DFT results

Within r²SCAN on a learned potential's paths, Bᵢ migration in TaB₂ [I4₁/amd, #141] (path: the easiest that leads in all three directions) is found to have an Em (3D) of 1.02 eV. Within r²SCAN on a learned potential's paths, W migration by the vacancy mechanism in W2C [Pbcn] (path: the easiest that leads in all three directions) is found to have an Em (3D) of 3.16 eV. Inᵢ migration in InMgSm [P6̄2m, #189] (path: the easiest that leads in all three directions) was studied in r²SCAN on a learned potential's paths, where its Em (3D) equals 1.15 eV. Within r²SCAN on a learned potential's paths, Ptᵢ migration in Pt₅ZrSi [P4/mmm, #123] (path: the easiest that leads in all three directions) is found to have an Em (3D) of 4.31 eV.